First-principles data

According to DD-RSH-CAM, LaO6ScW (space group P312) has a theoretical band-gap energy of 5.9 eV.
At the DFT-PBEsol level, HgLi2S3SeSi (space group P1) shows an average volume per atom of 21 Å3/atom.
According to DFT-r2SCAN, Co3CuNi3 (space group Cm) has a theoretical density of 9.204 g/cm³, a nearest-neighbor distance averaged over all atoms of 2.446 Å, an a of 8.283 Å, a b lattice parameter of 2.459 Å, a lattice constant c of 7.419 Å and an angle between the a and c axes of the conventional cell of 96.17 °.
At the optB86b-vdW level, AgCu2Ru (space group P2/m) shows a heat of formation of 0.3 eV atom⁻¹.
At the HSEsol+SOC level, Al2TlZr (space group P4/mmm) shows a theoretical band-gap energy of 0.0 eV.
At the DFT-r2SCAN level, V3Si4C7 (space group R3m) (at 7.5 GPa) shows an a of 3.066 Å, a lattice constant c of 53.96 Å, a theoretical density of 3.960 g/cm³, a nearest-neighbor distance averaged over all atoms of 1.880 Å and an average V-site bond length (4 nearest neighbors) of 1.928 Å.
At the MACE-MPA-0 (machine-learned potential) level, Sc3PSe2 (space group C2/c) shows a bulk modulus of 75 GPa.
According to DFT-PBEsol, vanadium pentoxide (V2O5) (space group Pmma) has an electronic density of states near the Fermi level (within about 0.4 eV) of 0.176 states/eV per atom.
At the PET-OMat-S (machine-learned potential) level, Ca2LiPt2 (space group Immm) (remark: without LO-TO splitting) shows a highest Γ-point phonon frequency of 428 cm⁻¹.
According to DFT-r2SCAN, Ni7Ir (space group P4/mmm) (remark: doubtful) has a heat of formation of 0.1 eV atom⁻¹.
At the HSE06+BSE level, Cl3Si (space group R-3) (at p = 0.5 GPa) shows a median optical transition energy E_med of 9.209 eV.
At the HSE06@PBE level, Br6Rb3Sb (space group Fm-3m) (at p = 1.5 GPa) shows a theoretical lowest direct bandgap of 3.546 eV.